Crystal	Symmetry	Case	Functional	Result
ZnAu2F8	P21/c	Mg substituting for Zn, 1 in 4	DFT (r2SCAN)	computed max. energy gap near E$_{F}$ 2.354 eV; computed occupied-unoccupied gap 2.354 eV
Ta$_{2}$Al(101) slab	I4/mcm	13.9 Å slab	hybrid DFT (HSE06)	D(E) averaged from about 0.2 eV below to about 0.2 eV above E$_{F}$ 0.560 states/eV per atom
CeCu2In	Fm-3m	Ag substituting for Cu, 1 in 16	PET-OMat-S (machine-learned potential)	substitution energy 0.09 eV
LaMoN$_{2}$	P4/mmm	-	HISS	D(E) averaged from about 0.4 eV below to about 0.4 eV above E$_{F}$ 0.248 states/eV per atom